{"compound": "La2Rh4Ga3Ge", "space_group": "P-4m2, No. 115", "method": "r2SCAN", "real part of the dielectric function at 633 nm": -0.81, "dielectric loss factor ε″ at 633 nm wavelength": 19}
{"compound": "Zn5In", "space_group": "Cmmm, No. 65", "method": "r2SCAN", "real part of the dielectric function at 633 nm": -27, "dielectric loss factor ε″ at 633 nm wavelength": 7.0}
{"compound": "YAsSe", "space_group": "I4/mmm, No. 139", "method": "r2SCAN", "real part of the dielectric function at 633 nm": -0.44, "dielectric loss factor ε″ at 633 nm wavelength": 4.5}
{"compound": "Mg6PtSn2", "space_group": "Immm, No. 71", "method": "r2SCAN", "real part of the dielectric function at 633 nm": -3.5, "dielectric loss factor ε″ at 633 nm wavelength": 9.6}
{"compound": "MgTaSn", "space_group": "P4/nmm, No. 129", "method": "r2SCAN", "real part of the dielectric function at 633 nm": 13, "dielectric loss factor ε″ at 633 nm wavelength": 19}
{"compound": "BaCu4Ga2", "space_group": "I4/mcm, No. 140", "method": "r2SCAN", "real part of the dielectric function at 633 nm": -5.3, "dielectric loss factor ε″ at 633 nm wavelength": 10}
{"compound": "CaAuGe", "space_group": "Imm2", "method": "r2SCAN", "real part of the dielectric function at 633 nm": 14, "dielectric loss factor ε″ at 633 nm wavelength": 16}
{"compound": "RhPd3Pt4", "space_group": "I4/mmm", "method": "r2SCAN", "real part of the dielectric function at 633 nm": -24, "dielectric loss factor ε″ at 633 nm wavelength": 23}
{"compound": "ZnIn3", "space_group": "P4/mmm, No. 123", "method": "r2SCAN", "real part of the dielectric function at 633 nm": -45, "dielectric loss factor ε″ at 633 nm wavelength": 14}
{"compound": "LaZrZn4", "space_group": "P6/mmm, No. 191", "method": "r2SCAN", "real part of the dielectric function at 633 nm": 1.3, "dielectric loss factor ε″ at 633 nm wavelength": 17}
{"compound": "Ti3Zn2", "space_group": "I4/mmm, No. 139", "method": "r2SCAN", "real part of the dielectric function at 633 nm": -0.97, "dielectric loss factor ε″ at 633 nm wavelength": 22}
{"compound": "La2Pt3As", "space_group": "Fmmm, No. 69", "method": "r2SCAN", "real part of the dielectric function at 633 nm": 1.4, "dielectric loss factor ε″ at 633 nm wavelength": 20}
{"compound": "Ba3Au4Sb4", "space_group": "Immm, No. 71", "method": "r2SCAN+rVV10", "real part of the dielectric function at 633 nm": 2.4, "dielectric loss factor ε″ at 633 nm wavelength": 13}
{"compound": "CrNiRh2", "space_group": "P4/mmm, No. 123", "method": "r2SCAN", "real part of the dielectric function at 633 nm": -2.5, "dielectric loss factor ε″ at 633 nm wavelength": 43}
{"compound": "CsNa2Te2", "space_group": "P21/m, No. 11", "method": "r2SCAN+rVV10", "real part of the dielectric function at 633 nm": 4.6, "dielectric loss factor ε″ at 633 nm wavelength": 0.25}
{"compound": "RhPtAuIn", "space_group": "Pmmm, No. 47", "method": "r2SCAN", "real part of the dielectric function at 633 nm": -5.8, "dielectric loss factor ε″ at 633 nm wavelength": 22}
{"compound": "MgZr3Ti", "space_group": "C2/m, No. 12", "method": "r2SCAN", "real part of the dielectric function at 633 nm": -3.5, "dielectric loss factor ε″ at 633 nm wavelength": 25}
{"compound": "TaNbFe", "space_group": "I4mm, No. 107", "method": "r2SCAN", "real part of the dielectric function at 633 nm": -2.7, "dielectric loss factor ε″ at 633 nm wavelength": 30}
{"compound": "Li5Sn2", "space_group": "R-3m, No. 166", "method": "r2SCAN", "real part of the dielectric function at 633 nm": 7.2, "dielectric loss factor ε″ at 633 nm wavelength": 12}
{"compound": "Zr6PtSb2", "space_group": "P-62m, No. 189", "method": "r2SCAN", "real part of the dielectric function at 633 nm": 1.8, "dielectric loss factor ε″ at 633 nm wavelength": 21}
{"compound": "ScZn2Ga3", "space_group": "Cmmm", "method": "r2SCAN", "real part of the dielectric function at 633 nm": -10, "dielectric loss factor ε″ at 633 nm wavelength": 42}
{"compound": "BaAg5Sn2", "space_group": "Immm, No. 71", "method": "r2SCAN", "real part of the dielectric function at 633 nm": -5.4, "dielectric loss factor ε″ at 633 nm wavelength": 15}
{"compound": "CaLaIn4", "space_group": "F-43m, No. 216", "method": "r2SCAN", "real part of the dielectric function at 633 nm": -7.2, "dielectric loss factor ε″ at 633 nm wavelength": 19}
{"compound": "Sr7Sb3N2", "space_group": "I4/mmm, No. 139", "method": "r2SCAN+rVV10", "real part of the dielectric function at 633 nm": 7.1, "dielectric loss factor ε″ at 633 nm wavelength": 0.73}
{"compound": "Sr2Pd3AlSn4", "space_group": "P-4m2, No. 115", "method": "r2SCAN", "real part of the dielectric function at 633 nm": -3.8, "dielectric loss factor ε″ at 633 nm wavelength": 12}
{"compound": "Sr2Pd2Cu15", "space_group": "R-3m, No. 166", "method": "r2SCAN", "real part of the dielectric function at 633 nm": -8.4, "dielectric loss factor ε″ at 633 nm wavelength": 13}
{"compound": "CaSc4Sb5", "space_group": "Immm, No. 71", "method": "r2SCAN+rVV10", "real part of the dielectric function at 633 nm": 7.1, "dielectric loss factor ε″ at 633 nm wavelength": 12}
{"compound": "ordered Hf0.125Zr0.625Ti0.25", "space_group": "Immm, No. 71", "method": "r2SCAN", "real part of the dielectric function at 633 nm": -4.2, "dielectric loss factor ε″ at 633 nm wavelength": 25}
{"compound": "Au4InGa2", "space_group": "R-3m, No. 166", "method": "r2SCAN", "real part of the dielectric function at 633 nm": -23, "dielectric loss factor ε″ at 633 nm wavelength": 16}
{"compound": "TaCoRuIn", "space_group": "F-43m, No. 216", "method": "r2SCAN", "real part of the dielectric function at 633 nm": 20, "dielectric loss factor ε″ at 633 nm wavelength": 17}
{"compound": "Mg2In2Bi3", "space_group": "P-1, No. 2", "method": "r2SCAN+rVV10", "real part of the dielectric function at 633 nm": -3.9, "dielectric loss factor ε″ at 633 nm wavelength": 23}
{"compound": "WCoNiRu", "space_group": "Pmmm, No. 47", "method": "r2SCAN", "real part of the dielectric function at 633 nm": -3.3, "dielectric loss factor ε″ at 633 nm wavelength": 42}